Simulation summary

tetragonal BaCuGa₃ (space group I4mm), neutral O at an interstitial site (Oᵢ), supercell size: 25 atoms / PBEsol / DOS near E_F (about ±0.4 eV): 0.430 states/eV per atom
YSc2InN (space group P4/mmm) / HSE06 / DOS near E_F (about ±0.4 eV): 0.402 states/eV per atom
cubic copper(II) sulphide (space group F-43m) / HSE06 / DOS near E_F (about ±0.4 eV): 0.628 states/eV per atom
trigonal NbWV₂S₈ (space group P3m1) / r2SCAN+D3(BJ) / DOS near E_F (about ±0.4 eV): 0.254 states/eV per atom / spin polarization ratio near the Fermi energy: -40.84 % / max. atomic spin moment m_s: 0.976 μB
hexagonal ScRh₆As₄ (space group P-6m2) / rev-vdW-DF2 / DOS near E_F (about ±0.4 eV): 0.555 states/eV per atom
hexagonal Au₅Ag (space group P-6m2) / r2SCAN+D4 / DOS near E_F (about ±0.4 eV): 0.271 states/eV per atom
orthorhombic HfCoSi (space group Pnma), Au replacing Co (Au(Co)), 1-in-8 replacement / BEEF-vdW / DOS near E_F (about ±0.4 eV): 0.698 states/eV per atom
tetragonal U₂IrC₂ (space group I4/mmm) / PBEsol / DOS near E_F (about ±0.4 eV): 1.605 states/eV per atom / spin polarization ratio near the Fermi energy: 35.01 % / max. atomic spin moment m_s: 0.562 μB